DFT results

Si, Sn–N defect pair (Sn_Si–N_i), charge 0, spin 1/2, about Cs symmetry, nucleus: Si with 1 N at 1.73 Å and 3 Si at 2.29 to 2.65 Å, with the most spin by r2SCAN on HSE06 geometries (remark: sensitive to the k-mesh) -> Voronoi atomic spin population ρ 0.355 electrons